DFT results

When an atomically thin sheet of Mo2SSe2Te is calculated with r2SCAN (remark: doubtful), the IP is 5.59 eV.
When the (010) surface of Rb2CaSn2Se4 (C2/m) (8.3 Å film) is calculated with mBEEF, the IP is 4.49 eV.
When a neutral Br vacancy in a sheet of CdMn2Br6 (36-atom cell) is calculated with PBEsol, the IP is 4.17 eV.
We ran r2SCAN on a (100) slab of AsFrNa2S4 (No. 121) (3.6 Å film) and found that its IP is 5.56 eV.
When a sheet of tetragonal BiOBr (P4/nmm) (3 layers) is calculated with r2SCAN+rVV10, the IP is 7.46 eV. In the lab, BiOBr (P4/nmm) shows an ionisation energy of 5.94 eV (as-prepared powder, UPS).
When a (11-20) slab of Be2CaP2 (No. 164) (9.3 Å film) is calculated with r2SCAN, the IP is 4.21 eV.
We ran PBEsol on a (110) slab of MoNiO4 (No. 63) (4.7 Å film) and found that its IP is 6.41 eV.
When the (110) surface of NaCdAs (F-43m) (18.4 Å film) is calculated with r2SCAN, the IP is 3.74 eV.
When a (110) slab of HNSr (No. 62) (10.4 Å film) is calculated with HSEsol, the IP is 3.55 eV.
We ran HSE06 on a (001) slab of MoO6Rh2 (No. 136) (13.5 Å film) and found that its IP is 4.26 eV.
We ran HSE06 on the (010) surface of WSi3C4 (Cm) (4.6 Å film) (remark: doubtful: this k-mesh is coarse for a metal) and found that its IP is 5.09 eV.
When the (110) surface of Sn3Se4 (C2/m) (7.6 Å film) is calculated with HSE06, the IP is 5.41 eV.
When an atomically thin sheet of HHfITe (No. 160) (2 layers) is calculated with TASK (remark: doubtful), the IP is 3.04 eV.
We ran HSE06 on a (100) slab of CrFrK2O4 (No. 121) (6.4 Å film) and found that its IP is 2.92 eV.
When a (100) slab of Cl6HgPdTl2 (No. 12) (10.3 Å film) is calculated with r2SCAN, the IP is 6.26 eV.
When a (100) slab of K3O4V (No. 121) (11.1 Å film) is calculated with PBEsol, the IP is 4.64 eV.